Computed values

Q: What does DD-r²SCAN give for the point defect Hf_{i} in baddeleyite-type HfO2 (total spin moment of 0 μB in the +4 charge state and 1 μB in the +3 charge state) (remark: an unsure charge correction; from an extrapolated curve; such barriers missed their lab check, and real ones can be far lower)?
A: The classical thermal barrier for electron capture from the 1D configuration-coordinate model, starting charge state +4 is 1.22 eV.